Compound	Space group	Method	Remark	Bulk over shear modulus	Longitudinal sound speed [km/s]	Transverse sound speed [km/s]	Mean sound speed [km/s]	Debye temperature [K]	Minimum lattice thermal conductivity [W/(m K)]
Al8Pt3Ca3	C2/m	r2SCAN meta-GGA	metallic, and in good metals electrons carry most of the heat	2.04	5.14	2.80	3.12	351	0.85